At the r2SCAN meta-GGA level, the (331) facet of Al1 Cu2 Sc1 (No. 225) shows a surface energy γ of 1.66 J m⁻². At the r2SCAN+rVV10 level, the (001) facet of Ag5 Bi1 Cs12 Cu1 Se4 Ta5 Te20 (No. 22) (remark: may be polar) shows a surface energy γ of 0.21 J m⁻². According to r2SCAN meta-GGA, the (001) facet of Mo1 S3 Se1 W1 (No. 62) has a surface energy γ of 0.04 J m⁻². According to r2SCAN+rVV10, the (110) surface of Si4CS6 (F-43m) has a surface energy γ of 0.64 J m⁻². According to DFT (PBEsol), the (01-18) facet of C1 Ti3 (No. 166) has a surface energy γ of 2.27 J m⁻². At the r2SCAN meta-GGA level, the (10-11) facet of Ag14 Eu2 Pd3 (No. 166) shows a surface energy γ of 0.98 J m⁻². At the r2SCAN meta-GGA level, the (100) facet of Al3 Ga1 O6 (No. 7) shows a surface energy γ of 1.55 J m⁻². According to r2SCAN+rVV10, the (112) surface of Cs2AuH2 (P4/mnc) has a surface energy γ of 0.24 J m⁻².